DFT results

Calculations on monoclinic CsI2 (C2/m, #12) (biaxial ε∥ = +1%, (100) plane) with GGA-PBEsol yield a static dielectric constant of 10.9.
With GGA-PBEsol, we obtain for orthorhombic ZrCu2 (Cmcm, #63) a volume of 15.1 Å³ per atom.
Calculations on tetragonal MnAlGe (I4mm, #107) (keeping the MnAlSi lattice) with LDA+SOC yield a computed smallest direct gap of 0.578 eV.
Calculations on trigonal In3Al3PN5 (P3m1, #156) with GGA-PBEsol yield an elastic Debye temperature of 431.3 K.
Calculations on Mn2GeSe4 (Cmmm) with GGA-PBEsol (remark: not the ground state) yield a magnetic moment of 0.00 μB per atom.
Calculations on rhombohedral CuGeAsTe (R3m, #160) with r2SCAN+SOC yield a volume of 24.6 Å³ per atom.
With GGA-PBEsol, we obtain for monoclinic CaAlSiN3 (P21, #4) an electron effective mass of 1.05 electron masses.
Calculations on tetragonal Rb2HgF5 (P4/mmm, #123) with vdW-DF3-opt2 yield a density of states within about 0.2 eV of the Fermi level of 0.663 states/eV per atom.
With GGA-PBEsol, we obtain for orthorhombic ordered Mg0.2Zn0.8S0.6Te0.4 (Imm2, #44) (-1% strain applied along the [100] axis) a lowest optical phonon at the zone centre (negative if imaginary) of 37.98 cm⁻¹.
With AM05, we obtain for Rb3KNa4S4 (I4mm) a formation energy of -1.01 eV per atom.
Calculations on monoclinic ordered CaCu2Te1.5Se0.5 (Cm, #8) with GGA-PBEsol yield a hole mass (harmonic mean over directions) of 0.206 m_e.
With r2SCAN-L, we obtain for VOCl2Br (C2/m) (remark: doubtful) an electron effective mass of 2.33 electron masses.